Simulation summary

1. bare Ir(111) surface, surface Ir atom (bonded to 9 Ir, and to Cl of the adsorbate; level with the adsorbate-free surface's top heavy atom; one of 6 alike) beside the adsorbed product of the step SiH2Cl* → SiH2* + Cl* (earlier: SiH2Cl2 dissociates at its bond to Cl), surface coverage 0.98 nm⁻²: r²SCAN on r²SCAN+rVV10 geometries (remark: one H had left the Si atom beforehand, which the equation doesn't show; the product may have lower forms) Q_Bader of Ir (ground state) 0.06 e, QTAIM charge of Ir in the presence of the core hole, including the hole's charge -0.10 e, peak-to-peak variation of the initial-state iridium 4f7/2 shift among like atoms 0.11 eV